At the r²SCAN level, Ca1 Cs2 O7 P2 [Cm] shows a density of 3.99 g/cm³ and a cohesive energy of 5.22 eV/atom. At the GGA-PBE level, Al1 Li3 Sb2 [I4̄2d] shows a density of 3.56 g/cm³, an energy above competing phases of -10 meV/atom and a cohesive energy of 2.77 eV/atom.